crystal, symmetry, case, functional, work function [eV]
SrIrZn, Cmcm, (010) surface, DFT-r2SCAN, 2.35
LiTi5O4(0001) surface, No. 194, -, r2SCAN+rVV10, 1.44
Pd2GaSi, P21, (10-1) surface, DFT-r2SCAN, 4.77
PtIn, P6/mmm, (10-13) surface, DFT-r2SCAN, 4.51
Zr21Si6C6N22(0001) surface, No. 164, -, DFT-r2SCAN, 5.58
ThTcCoSi2(311) surface, No. 66, -, DFT-r2SCAN, 3.95
TaSn2(011) surface, No. 70, -, DFT-PBEsol, 4.24
Cu2Te3(111) surface, No. 12, -, rev-vdW-DF2, 4.86
Hf2TaW3(0001) surface, No. 164, -, DFT-r2SCAN, 3.86
Au5Zn(10-1) surface, No. 12, -, DFT (LDA), 5.33
Pt14CuGe(100) surface, No. 2, -, DFT-r2SCAN, 5.31
Mo5Al13(115) surface, No. 12, -, DFT-r2SCAN, 4.40